* Sc6Bi3As2Te (space group C2/m): r2SCAN real part of the dielectric function at 633 nm 9.8, dielectric loss factor ε″ at 633 nm wavelength 12
* Mg3Cu5 (space group P4/mmm): r2SCAN real part of the dielectric function at 633 nm -12, dielectric loss factor ε″ at 633 nm wavelength 6.3
* La2Ni2Ga3Sn (space group Cmmm): r2SCAN real part of the dielectric function at 633 nm -0.95, dielectric loss factor ε″ at 633 nm wavelength 14
* MgGeP (space group P-3m1): r2SCAN real part of the dielectric function at 633 nm 8.8, dielectric loss factor ε″ at 633 nm wavelength 2.2